Computed values

According to r2SCAN+rVV10, the band of the umbrella of CH3 bonded to O (2 modes per cell) at the reacting site after the step O-H* + SiPh(OMe)3 → O-SiPh(OMe)2* + MeOH on α-cristobalite SiO2(101) with 4.9 single silanols per nm² (1.6 nm² cell) (remark: such values missed their lab check in r2SCAN+rVV10; the product may have lower forms) has a harmonic vibrational frequency (intensity-weighted average) of 1474 cm^-1 and a ν̃_harm with H replaced by ²H of 1110 cm^-1.
According to r2SCAN+rVV10, the band of the Ge-H stretch of GeH bonded to three Si (one mode per cell) at the reacting site after the step SiH3CH3(g) → SiH2CH3* + H* (at neighbouring atoms of two dimers in one row (bare Ge and bare Ge)) on bare silicon (001) surface with a 2×1 reconstruction (supercell cross-section 2.4 nm²) (remark: the product may have lower forms) has a harmonic frequency ω of 2055 cm^-1, an anharmonic frequency (Morse estimate) of 1974 cm^-1 and a ν̃_harm with H replaced by ²H of 1463 cm^-1.